DFT results

| compound | symmetry | system | lab value | theory | result |
|---|---|---|---|---|---|
| CsRb2OsO4 | No. 119 | - | - | DFT (r2SCAN) | lattice parameter along the a axis 6.616 Å; lattice constant c 7.728 Å |
| Y3GeTe2 | C2/m | P substituting for Te (site 1 of 3), 1 in 12 | - | DFT (r2SCAN) | lattice parameter along the a axis 7.390 Å; lattice constant b 12.79 Å; lattice constant c 7.505 Å; average bond length at the dopant site (6 nearest neighbors) 2.864 Å; ΔV/V (per-atom volumes) -1.318 % |
| Ti5Mo2C7 | No. 166 | - | - | DFT (r2SCAN) | lattice parameter along the a axis 3.057 Å; lattice constant c 52.80 Å |
| Ba3BiO | Pm-3m | Ge substituting for Bi, 1 in 8 | - | DFT (r2SCAN) | lattice parameter along the a axis 5.436 Å; average bond length at the dopant site (12 nearest neighbors) 3.774 Å; ΔV/V (per-atom volumes) -0.578 % |
| Ba3Sr4O7 | No. 71 | P_O center (site 4 of 4), 1 in 14 | - | hybrid DFT (HSE06) | lattice parameter along the a axis 3.821 Å; lattice constant b 5.353 Å; lattice constant c 27.18 Å; average bond length at the dopant site (6 nearest neighbors) 2.956 Å; ΔV/V (per-atom volumes) 5.122 % |
| ScIn3Al4N8 | C2 | - | - | DFT (r2SCAN) | lattice parameter along the a axis 6.646 Å; lattice constant b 9.135 Å; lattice constant c 6.644 Å |
| Cs3Cl2Br | No. 164 | O_Cl center, 1 in 8 | - | DFT (r2SCAN) | lattice parameter along the a axis 4.998 Å; lattice constant c 12.13 Å; average bond length at the dopant site (6 nearest neighbors) 3.310 Å; ΔV/V (per-atom volumes) -2.592 % |
| KTl2TaSe4 | No. 121 | Cd_Tl center, 12.5% Cd | - | DFT (r2SCAN) | lattice parameter along the a axis 7.884 Å; lattice constant c 8.091 Å; average bond length at the dopant site (4 nearest neighbors) 2.916 Å; ΔV/V (per-atom volumes) -1.642 % |
| Si5C | Cm | Sb substituting for Si (site 5 of 10), 5% Sb | - | DFT (r2SCAN) | lattice parameter along the a axis 11.87 Å; lattice constant b 3.686 Å; lattice constant c 10.26 Å; average bond length at the dopant site (3 nearest neighbors) 2.349 Å; ΔV/V (per-atom volumes) 3.706 % |
| ε-InSe | - | Au_Se center (site 1 of 2), 1 in 16 | - | r2SCAN+D3(BJ) | lattice parameter along the a axis 4.028 Å; lattice constant c 16.50 Å; average bond length at the dopant site (3 nearest neighbors) 2.712 Å; ΔV/V (per-atom volumes) -1.977 % |
| Hf2TaS5Te | P3m1 | Ga substituting for Hf (6-fold site), 1 in 8 | - | r2SCAN+D3(BJ) | lattice parameter along the a axis 3.575 Å; lattice constant c 17.96 Å; average bond length at the dopant site (6 nearest neighbors) 2.478 Å; ΔV/V (per-atom volumes) -1.624 % |
| Ge4Sb2Te7 | R-3m | Bi substituting for Te (site 4 of 4), 1 in 28 | - | r2SCAN+rVV10 | lattice parameter along the a axis 4.219 Å; lattice constant c 72.74 Å; average bond length at the dopant site (6 nearest neighbors) 2.944 Å; ΔV/V (per-atom volumes) -0.322 % |
| chalcopyrite CuTlS2 | I-42d | - | a = 5.58, c = 11.16 Å (chalcopyrite, 298 K) | DFT (r2SCAN) | lattice parameter along the a axis 5.627 Å; lattice constant c 11.26 Å |
| D019 Ti3Sn | P63/mmc | - | a = 5.916, c = 4.764 Å (D0_19, Ni3Sn type) | DFT (r2SCAN) | lattice parameter along the a axis 5.889 Å; lattice constant c 4.749 Å |
| Cs2SrMgBr6 | No. 225 | La_Sr center, 25% La | - | DFT (r2SCAN) | lattice parameter along the a axis 11.32 Å; average bond length at the dopant site (6 nearest neighbors) 2.995 Å; ΔV/V (per-atom volumes) 0.278 % |
| rutile VO2 | - | Se_O center, 12.5% Se | - | DFT (r2SCAN) | lattice parameter along the a axis 4.992 Å; lattice constant c 2.902 Å; average bond length at the dopant site (3 nearest neighbors) 2.429 Å; ΔV/V (per-atom volumes) 21.54 % |